Simulation summary

compound & space group & functional & result \\
\hline
Pt2CoPdSi8 & R-3m & r²SCAN & density of states within about 0.4 eV of the Fermi level 0.182 states/eV per atom \\
Sr4MoFe3O12 & P4/mmm & PBEsol & density of states within about 0.4 eV of the Fermi level 0.290 states/eV per atom; spin polarisation near the Fermi level -32.45 %; largest spin moment on one atom 3.179 μB \\